Within r2SCAN+rVV10, an MFM capacitor at 0 V (ferroelectric: Pca21 Hf0.5Zr0.5O2 (001), both electrodes: Si-terminated MoSi2 (001)) (8 cation planes thick, ordered alloy, tetragonal MoSi2 strained to fit the film, abrupt single-domain model, polarization counted from cubic fluorite, at the interface that the polarization points toward) (remark: not checked against measurements; the film reconstructed here) is found to have an interplanar distance from the film's interfacial cation layer to the nearest electrode plane of 2.31 Å, a buckling Δz of the first electrode plane of 0.07 Å, a Bader charge per unit area of the electrode half nearer the interface of -0.24 e/nm², a mean Bader charge q_Bader of the film's outermost O of -1.41 e and a maximum vertical offset Δz of the film's O from its outermost cations (positive toward the electrode) of 0.63 Å.

Within HSE06 on r2SCAN geometries, an In atom (bonded to 5 O; 3.54 Å from the defect) at interstitial H (charge -1; as H on metal; nearest metals Ga at 1.5 Å, In at 3.0 Å, Ga at 3.2 Å, Ga at 3.4 Å and Ga at 3.5 Å) in a-InGaZnO4 at a low density of 4.75 g/cm³ (remark: such values missed their lab check, which had only other elements; a learned potential made the glass; usually not the lowest form at this charge) is found to have a C_Q(¹¹⁵In) of 128 MHz.

Within transition-state theory on optB88-vdW//r2SCAN+rVV10, Hf(NO3)4 adsorbed on hydroxylated monoclinic ZrO2(-111) with 4.5 bridging OH nm⁻² (surface cell area 1.33 nm²) (remark: not checked against measurements; includes a rearrangement of the surface; the adsorbed molecule has a nearly broken bond) is found to have an activation energy of non-dissociative desorption at 250 °C (Arrhenius) of 3.38 eV, a log10 of the molecular desorption rate constant in s⁻¹ at 150 °C of -20.4, a log10 of the molecular desorption rate constant in s⁻¹ at 250 °C of -12.7, a log10 of the molecular desorption rate constant in s⁻¹ at 350 °C of -7.5 and a log10 of the molecular desorption rate constant in s⁻¹ at 450 °C of -3.7.

the reaction CH2CH(CH)O* → CH2CH(C)O* + H* on Mo(321) was studied in rev-vdW-DF2 (remark: this method missed its lab check), where its ETS − EIS, with the adsorbed reactant as initial state equals 0.33 eV.